{"formula": "an O vacancy near the interface of amorphous HfO2 on amorphous SiO2 (model 2)", "case": "5.3 Å into the amorphous SiO2 from interface 1, total charge 0, reaction: Si-Si + HF → Si-F + H-Si", "xc": "HISS", "remark": "one path at one site in one model; not checked against measurements", "initial-state energy, EIS, with the lone neutral site and HF in the gas phase as the energy zero [eV]": -0.22, "energy at the top of the minimum-energy path relative to the unreacted neutral site and isolated HF [eV]": 1.19, "EFS relative to neutral site + HF(g) [eV]": -2.39}